DFT results

Al3In5As8 [#6]
functional: LDA
calculated gap between filled and empty levels: 0.176 eV
calculated widest gap near the Fermi level: 0.267 eV

Sc3Ga4AlAs8 [Pm]
functional: PBEsol
formation energy: -0.45 eV per atom

SnAuPd4 [#12], (110) facet, d_slab = 14.2 Å
functional: WC
density of states within about 0.2 eV of the Fermi level: 0.482 states/eV per atom

La3Ru2Sn7 [P2/m]
functional: HSE06
density of states within about 0.4 eV of the Fermi level: 0.490 states/eV per atom

In4AuTi5 [#123]
functional: OFR2
remark: doubtful: it includes the strain energy of another functional's geometry
formation energy: -0.26 eV per atom

ZrPdAg [I4mm], (110) surface, 7.4 Å film
functional: r2SCAN
mean distance to the nearest neighbour: 2.762 Å
distance between the film's outermost nuclei: 4.971 Å
shortest distance between two atoms: 2.685 Å

Ta3Ru4Cu [Pmmm], neutral Ta vacancy (14-fold site), 32-atom cell
functional: r2SCAN
density of states within about 0.4 eV of the Fermi level: 0.490 states/eV per atom

Ga8Te4SeS3 [#6], neutral missing gallium atom (site 7 of 8), 32-site supercell, all Δμ = 0 relative to the elemental phases
functional: PET-OMat-S+D3(BJ) (machine-learned potential)
formation energy: 1.81 eV

Al4GaAs4Sb [#8]
functional: LAK
mean electron effective mass: 0.12 electron masses

beta-YDS, palladium on the yttrium site, 1/6 substitution
functional: PBEsol
net spin moment of the cell: 1 μB
largest spin moment on one atom: 0.576 μB

Mo2Ti, film, in (110) orientation,, slab thickness of about 11 Å
functional: HSE06
calculated band gap: 0.00 eV

AuCaAs [#187]
functional: HSE12s
calculated band gap: 0.00 eV

chalcopyrite ZnSiSb2, (110) facet, d_slab = 8.5 Å
functional: r2SCAN
surface energy: 0.63 J/m²

HfLa2CaO6 [#14], (010) facet, d_slab = 9.0 Å
functional: SevenNet-l3i5 (machine-learned potential)
surface energy: 0.92 J/m²

La4Te3S [#166], (11-20) facet, d_slab = 6.5 Å
functional: PET-OMat-S (machine-learned potential)
surface energy: 0.69 J/m²

Ba2Pt6AlP [R-3m], (11-20) surface, 9.8 Å film
functional: HSE06
density of states within about 0.2 eV of the Fermi level: 0.422 states/eV per atom